We ran DFT (LDA) on RbLi2SbBr6 (R-3) (+1.6% biaxial strain in the (0001) plane, other dimensions held) and found that its theoretical band-gap energy is 2.8 eV.

When BaAg<sub>2</sub>S<sub>2</sub> (barium silver sulfide) (P-3m1, trigonal) is calculated with DFT (LDA), the theoretical band-gap energy is 1.0 eV.

When Sr<sub>4</sub>H<sub>5</sub>F<sub>3</sub> (P-43m, cubic) is calculated with DFT-HSE06, the theoretical band-gap energy is 4.4 eV.

When FrAg<sub>3</sub>S<sub>2</sub> (francium silver sulfide) (C2/m, monoclinic) is calculated with DD-PBE0, the theoretical band-gap energy is 3.4 eV.